Simulation summary

We ran DFT-r2SCAN on a free-standing 1.88 nm thick (101) film of Al3Hf in I4/mmm (D022 structure, 21 atomic layers, both faces Al-terminated and cut 0.90 Å above the next Al layer, 300 K, current along [010], by projection on atomic spheres) (remark: partly reconstructed from the ideal cut) and found that its ballistic conductance projected onto layer 1 from the top (Al), normalised to the total is 3.3 %, its ballistic conductance projected onto layer 2 from the top (Al), normalised to the total is 1.4 %, its ballistic conductance projected onto layer 3 from the top (Hf), normalised to the total is 14.5 %, its ballistic conductance projected onto layer 4 from the top (Al), normalised to the total is 1.6 %, its ballistic conductance projected onto layer 5 from the top (Al), normalised to the total is 1.8 % and its ballistic conductance projected onto layer 6 from the top (Al), normalised to the total is 1.2 %.